According to r²SCAN, initial state alone, CuMn2Sr2As2O2 in I-4m2 (element: Cu) has a site-averaged Cu 2p3/2 BE (initial-state approximation) of 932.50 eV and a maximum Cu 2p3/2 BE difference between sites (initial-state estimate) of 0.00 eV.